Simulation summary

Q: What does MACE-MPA-0 (machine-learned potential) give for NbWIr2O8 (Pm) (remark: doubtful: it relaxed to a cell whose proportions differ from the given one's by over 8%)?
A: The volume per atom is 11.7 A^3/atom.

Task: estimate the MACE-MPA-0 (machine-learned potential) result for Sc2GaAlO6 (R3) (-1.5% (0001) biaxial strain).
Answer: volume per atom 10.4 A^3/atom

Task: estimate the PET-OMat-S (machine-learned potential) result for InGaAl2N4 (P-42m) (-1.6% uniaxial strain parallel to [001]).
Answer: volume per atom 12.1 A^3/atom

Task: estimate the SevenNet-0 (machine-learned potential) result for NaBiV4O12 (P-1) (at 5 GPa).
Answer: volume per atom 12.1 A^3/atom

Q: What does r²SCAN give for LiMg2Ag (Fm-3m) (-0.75% uniaxial strain parallel to [111])?
A: The volume per atom is 18.1 A^3/atom.

Task: estimate the PBEsol result for ZrTiSi2 (Pmc21) (+2% uniaxial strain parallel to [001]).
Answer: volume per atom 16.2 A^3/atom

Q: What does rev-vdW-DF2 give for ScGe2BiSe5 (P3m1) (+1% (0001) biaxial strain)?
A: The volume per atom is 25.4 A^3/atom.

Task: estimate the PET-MAD-S 1.6+D3(BJ) (machine-learned potential) result for LiBiSn2O6 (R3) (at 2 GPa).
Answer: volume per atom 12.2 A^3/atom